Computed values

[PET-OMat-S+D3(BJ) (machine-learned potential)] ordered InSe0.75S0.25 (P3m1): lowest optical phonon at the zone centre (negative if imaginary) = 19.29 cm⁻¹
[GGA-PBE] tetragonal perovskite barium titanate: lowest optical phonon at the zone centre (negative if imaginary) = -129.8 cm⁻¹
[PET-MAD-S 1.6 (machine-learned potential)] ordered MoGe0.75Sn0.25 (R3m): lowest optical phonon at the zone centre (negative if imaginary) = 73.94 cm⁻¹
[MACE-MPA-0 (machine-learned potential)] ordered Si0.125Ge0.875 (P-43m), (110) plane strained biaxially by +1%: lowest optical phonon at the zone centre (negative if imaginary) = 80.71 cm⁻¹
[GGA-PBEsol] WZ indium arsenide: lowest optical phonon at the zone centre (negative if imaginary) = 36.45 cm⁻¹
[GGA-PBEsol] PtReSb (F-43m), at the lattice parameters of MnPtSb: lowest optical phonon at the zone centre (negative if imaginary) = 110.7 cm⁻¹
[GGA-PBEsol] fluorite-type mercuric fluoride: lowest optical phonon at the zone centre (negative if imaginary) = 193.4 cm⁻¹
[PET-OMat-S (machine-learned potential)] Ir3PtGeSi3 (Pm): lowest optical phonon at the zone centre (negative if imaginary) = 70.89 cm⁻¹
[AM05] alpha-CdSO4 (Pmn21), +3% biaxial strain in the (001) plane: lowest optical phonon at the zone centre (negative if imaginary) = 49.98 cm⁻¹
[MACE-MPA-0 (machine-learned potential)] WPO5 (P4/nmm): lowest optical phonon at the zone centre (negative if imaginary) = -59.52 cm⁻¹
[GGA-PBE] tellurium-I: lowest optical phonon at the zone centre (negative if imaginary) = 82.21 cm⁻¹
[PET-OMat-S (machine-learned potential)] Ga2TeSe, sheet, -1% uniaxial strain along a shortest lattice vector: lowest optical phonon at the zone centre (negative if imaginary) = 45.19 cm⁻¹